Computed values

Calculations on the reaction Ru(chd)(CO)3* → Ru(CO)3* + chd* on Ru(0001) precovered with 7.5 NH per nm² (1.59 nm² cell, chd: 1,3-cyclohexadiene) with rev-vdW-DF2 (remark: this method missed its lab check on clean surfaces' barriers; only an estimate, as no saddle converged; the clean surface's value is doubtful) yield a TS energy shift, covered minus clean surface, gas-referenced of 1.11 eV.